Computed values

compound, system, method, remark, solute segregation energy from the preferred site in bulk rhodium (negative for binding) [eV]
Sc atom migration along the coincidence-matched Rh(111)/TiN(111) heterointerface with Ti-terminated TiN, "surface cell ratio 16:13, misorientation 13.9°, ε1 = -0.4% and ε2 = -0.4% in TiN", DFT (r2SCAN), "this method missed its lab check; an idealized interface; metastable, as the host can rebuild around the defect", 0.00
Zr diffusion along the Σ11 (113)[1-10] symmetric tilt grain boundary in fcc Rh, -, RPBE, the same calculation in r2SCAN missed its lab check, -0.26